## Bi2PaCa in #166
r2SCAN meta-GGA results
theoretical density: 8.42 g/cc
energy above the convex hull of competing phases: -27 meV per atom
E_coh: 3.96 eV atom⁻¹

## La2OCl4 in #11
r2SCAN meta-GGA results
theoretical density: 4.37 g/cc
energy above the convex hull of competing phases: 56 meV per atom
E_coh: 5.32 eV atom⁻¹

## Ca2LaCd2Ge2O12As in #73
r2SCAN meta-GGA results
theoretical density: 5.38 g/cc
energy above the convex hull of competing phases: 20 meV per atom
E_coh: 5.05 eV atom⁻¹

## GaZn4Ir8Si3 in #139
r2SCAN meta-GGA results
theoretical density: 15.36 g/cc
energy above the convex hull of competing phases: 46 meV per atom
E_coh: 5.44 eV atom⁻¹
total density of states (TDOS) at EF: 0.17 per eV per atom

## K2MgSi in P63/mmc
r2SCAN meta-GGA results
theoretical density: 1.68 g/cc
E_coh: 2.00 eV atom⁻¹
total density of states (TDOS) at EF: 0.006 per eV per atom

## InGaS2 in Pmn21
r2SCAN meta-GGA results
theoretical density: 4.47 g/cc
energy above the convex hull of competing phases: 54 meV per atom
E_coh: 3.47 eV atom⁻¹

## Ca2CO4 in Pnma
r2SCAN meta-GGA results
theoretical density: 3.55 g/cc
energy above the convex hull of competing phases: 85 meV per atom
E_coh: 5.88 eV atom⁻¹

## Sn2Zr in #63
HSE06 hybrid DFT results
theoretical density: 7.97 g/cc
energy above the convex hull of competing phases: 28 meV per atom